First-principles data

formula, system, theory, remark, "most negative segregation energy among the sites, from the most stable site in bulk Cu (negative = attractive) [eV]"
C at the Σ7 (111) twist grain boundary in fcc Cu, number of solute atoms per unit GB area = 0.86 nm⁻², DFT (PBEsol), the same calculation in r2SCAN missed its lab check, -0.58